Simulation summary

Within r2SCAN+rVV10, a film of cubic BaF2(111) on 1L-WS2 (remark: an idealized interface; this method failed its lab check) is found to have an inverse interface capacitance with both electronic and lattice screening of 6.5 m²/F and a relaxed-ion equivalent oxide thickness change ΔEOT of 2.2 Å. a film of cubic ZrO2(110) (distorted by relaxation) on rutile RuO2(100) was studied in r2SCAN+rVV10 (remark: it rests on a soft mode; an idealized interface; this method failed its lab check), where its inverse interface capacitance with both electronic and lattice screening equals 2.0 m²/F and its relaxed-ion equivalent oxide thickness change ΔEOT equals 0.7 Å. Within r2SCAN+rVV10, a film of tetragonal LaOCl(001) on cubic VN(100) (remark: an idealized interface; this method failed its lab check) is found to have an inverse interface capacitance with both electronic and lattice screening of 1.3 m²/F and a relaxed-ion equivalent oxide thickness change ΔEOT of 0.5 Å. a film of cubic BaF2(111) on hexagonal WN(0001) was studied in r2SCAN+rVV10 (remark: an idealized interface; this method failed its lab check), where its inverse interface capacitance with both electronic and lattice screening equals -0.6 m²/F and its relaxed-ion equivalent oxide thickness change ΔEOT equals -0.2 Å. Within r2SCAN+rVV10, P42/nmc ZrO2(001), distorted by relaxation, on Fm-3m HfN(100) (remark: an idealized interface; this method failed its lab check) is found to have an inverse interface capacitance with both electronic and lattice screening of -0.4 m²/F and a relaxed-ion equivalent oxide thickness change ΔEOT of -0.1 Å. Within r2SCAN+rVV10, a film of SiO2(100) (P4_12_12) on fcc Rh(111) (remark: an idealized interface; this method failed its lab check) is found to have an inverse interface capacitance with both electronic and lattice screening of -1.6 m²/F and a relaxed-ion equivalent oxide thickness change ΔEOT of -0.6 Å. a film of cubic BaF2(111) on fcc Pt(111) was studied in r2SCAN+rVV10 (remark: an idealized interface; this method failed its lab check), where its inverse interface capacitance with both electronic and lattice screening equals -0.6 m²/F and its relaxed-ion equivalent oxide thickness change ΔEOT equals -0.2 Å. Within r2SCAN+rVV10, Fd-3m C(100) on P42/mnm MoO2(001) (remark: an idealized interface; this method failed its lab check) is found to have an inverse interface capacitance with both electronic and lattice screening of -2.7 m²/F and a relaxed-ion equivalent oxide thickness change ΔEOT of -0.9 Å. Within r2SCAN+rVV10, Fd-3m MgAl2O4(110) on Pm-3m NiAl(110) (remark: an idealized interface; this method failed its lab check) is found to have an inverse interface capacitance with both electronic and lattice screening of 1.2 m²/F and a relaxed-ion equivalent oxide thickness change ΔEOT of 0.4 Å. a film of cubic HfO2(110) (distorted by relaxation) on cubic TiC(100) was studied in r2SCAN+rVV10 (remark: it rests on a soft mode; an idealized interface; this method failed its lab check), where its inverse interface capacitance with both electronic and lattice screening equals 2.8 m²/F and its relaxed-ion equivalent oxide thickness change ΔEOT equals 1.0 Å. a film of rhombohedral LaAlO3(01-12) (distorted by relaxation) on orthorhombic perovskite SrRuO3(010) was studied in r2SCAN+rVV10 (remark: an idealized interface; this method failed its lab check), where its inverse interface capacitance with both electronic and lattice screening equals 1.7 m²/F and its relaxed-ion equivalent oxide thickness change ΔEOT equals 0.6 Å. Within r2SCAN+rVV10, a film of cubic SrF2(111) on 1L-ZrS2 (remark: an idealized interface; this method failed its lab check) is found to have an inverse interface capacitance with both electronic and lattice screening of 5.7 m²/F and a relaxed-ion equivalent oxide thickness change ΔEOT of 2.0 Å. I41/amd HfSiO4(100) on P4/mmm TiAl(001) was studied in r2SCAN+rVV10 (remark: an idealized interface; this method failed its lab check), where its inverse interface capacitance with both electronic and lattice screening equals -0.9 m²/F and its relaxed-ion equivalent oxide thickness change ΔEOT equals -0.3 Å. Within r2SCAN+rVV10, P42/nmc ZrO2(101) on P-6m2 WN(0001) (remark: it rests on a soft mode; an idealized interface; this method failed its lab check) is found to have an inverse interface capacitance with both electronic and lattice screening of -0.2 m²/F and a relaxed-ion equivalent oxide thickness change ΔEOT of -0.1 Å. Within r2SCAN+rVV10, a film of tetragonal LaOF(001) on α-Al(100) (remark: an idealized interface; this method failed its lab check) is found to have an inverse interface capacitance with both electronic and lattice screening of 1.1 m²/F and a relaxed-ion equivalent oxide thickness change ΔEOT of 0.4 Å. Within r2SCAN+rVV10, a film of orthorhombic Si2N2O(100) on 1L-MoS2 (remark: carriers leaked into the film; an idealized interface; this method failed its lab check) is found to have an inverse interface capacitance with both electronic and lattice screening of -6.2 m²/F and a relaxed-ion equivalent oxide thickness change ΔEOT of -2.2 Å. a film of tetragonal LaOF(101) on 1L-MoTe2 was studied in r2SCAN+rVV10 (remark: an idealized interface; this method failed its lab check), where its inverse interface capacitance with both electronic and lattice screening equals 6.2 m²/F and its relaxed-ion equivalent oxide thickness change ΔEOT equals 2.1 Å. Within r2SCAN+rVV10, P42/mnm MgF2(100) on Im-3m Ta(100) (remark: an idealized interface; this method failed its lab check) is found to have an inverse interface capacitance with both electronic and lattice screening of -2.8 m²/F and a relaxed-ion equivalent oxide thickness change ΔEOT of -1.0 Å. Within r2SCAN+rVV10, a film of rock-salt MgO(100) on cubic VN(100) (remark: an idealized interface; this method failed its lab check) is found to have an inverse interface capacitance with both electronic and lattice screening of 0.2 m²/F and a relaxed-ion equivalent oxide thickness change ΔEOT of 0.1 Å. Within r2SCAN+rVV10, a film of monoclinic HfO2(10-1) on cubic Ir(100) (remark: an idealized interface; this method failed its lab check) is found to have an inverse interface capacitance with both electronic and lattice screening of 0.4 m²/F and a relaxed-ion equivalent oxide thickness change ΔEOT of 0.1 Å. Within r2SCAN+rVV10, a film of zircon-type HfSiO4(101) on rutile IrO2(100) (remark: an idealized interface; this method failed its lab check) is found to have an inverse interface capacitance with both electronic and lattice screening of 1.8 m²/F and a relaxed-ion equivalent oxide thickness change ΔEOT of 0.6 Å. Within r2SCAN+rVV10, a film of trigonal GeO2(10-10) on 1L-MoSe2 (remark: an idealized interface; this method failed its lab check) is found to have an inverse interface capacitance with both electronic and lattice screening of 1.7 m²/F and a relaxed-ion equivalent oxide thickness change ΔEOT of 0.6 Å. Pnma YF3(010) on Fm-3m TaC(100) was studied in r2SCAN+rVV10 (remark: an idealized interface; this method failed its lab check), where its inverse interface capacitance with both electronic and lattice screening equals -1.9 m²/F and its relaxed-ion equivalent oxide thickness change ΔEOT equals -0.7 Å. a film of orthorhombic Si2CN4(100) on α-Ta(100) was studied in r2SCAN+rVV10 (remark: an idealized interface; this method failed its lab check), where its inverse interface capacitance with both electronic and lattice screening equals -1.8 m²/F and its relaxed-ion equivalent oxide thickness change ΔEOT equals -0.6 Å.